Simulation summary

r2SCAN+rVV10 predicts that the band of the N-H stretch of weakly hydrogen-bonded NH bonded to three Ga (one mode per cell) at the reacting site after the step N-H* + HfCl4 → N-HfCl3* + HCl on (NH<sub>2</sub> + H)/GaN(10-10) at full coverage (one NH<sub>2</sub> atop each surface Ga, one H atop each surface N) (1.0 nm² surface cell) (remark: the product may have lower forms) has a harm. freq. of 3351 cm^-1 and a harmonic frequency of the deuterated isotopologue (D replacing H) of 2448 cm^-1. PBEsol gives the band of the symmetric N-H stretch of hydrogen-bonded NH2 bonded to Si (2 modes per cell) at the reacting site before the step N-H* + SiMe3(NMe2) → N-SiMe3* + HNMe2 on β-Si<sub>3</sub>N<sub>4</sub>(10-10) functionalized with NH<sub>2</sub> at 4.5/nm² and NH at 4.5/nm² (1.3 nm² surface cell) (remark: such values missed their lab check in r2SCAN+rVV10) an intensity-weighted mean harmonic frequency of 3268 cm^-1. rev-vdW-DF2 predicts that the band of the Si-O stretch of OH bonded to Si (one mode per cell) at the reacting site after the step Hf-O-H* + Ti(OMe)4 → Hf-O-Ti(OMe)3* + MeOH (earlier: HfCl4 binds at O-H and loses Cl as HCl, then H2O replaces the grafted group's Cl with OH, releasing HCl (three times)) on α-cristobalite SiO2(101) with 4.9 single silanols per nm² (1.6 nm² cell) (remark: such values missed their lab check in r2SCAN+rVV10; the product may have lower forms) has a harm. freq. of 919 cm^-1. rev-vdW-DF2 predicts that the band of the rock of BH2 bonded to Si and Sn (one mode per cell) at the reacting site after the step BH3(g) → BH2* + H* (at the two atoms of one dimer (bare Si and bare Sn)) on clean Si(001)-2×1 (2.4 nm² cell) (remark: the product may have lower forms) has a harm. freq. of 535 cm^-1. r2SCAN+rVV10 predicts that a gain peak (mostly the antisymmetric deformation of CH3 bonded to C; the higher in wavenumber of 2 such) in the infrared difference spectrum (after less before, reacting groups only, field normal to the surface, 20 cm-1 line width) of the step Cu(acac)2 → Cu(acac)* + acac* on pristine Ru(0001) (1.0 nm² surface cell) (remark: such values missed their lab check in r2SCAN+rVV10; the product may have lower forms) has a harm. freq. of 1484 cm^-1. RPBE at r2SCAN's lattice gives a nearest-neighbor O<sub>i</sub>–O<sub>i</sub> pair in ferroelectric orthorhombic hafnium oxide (charge 0, at a 3-fold site of O, C1 symmetry, local vibrational mode: the 2nd highest of 2, mainly a stretch of O-O) (remark: its lab check passed, but had no case like this) a harm. freq. of 880 cm^-1. rev-vdW-DF2 gives the band of the skeletal bend at CH bonded to two C and Ru (mixed with the antisymmetric Ru-C stretch of CH bonded to two C and Ru; the lower in wavenumber of 2 such; 2 modes per cell) at the reacting site after the step RuCp2 → Ru(C5H5)* + C5H5* on pristine Rh(111) (1.0 nm² surface cell) (remark: such values missed their lab check in r2SCAN+rVV10; the product may have lower forms) an intensity-weighted mean harmonic frequency of 555 cm^-1.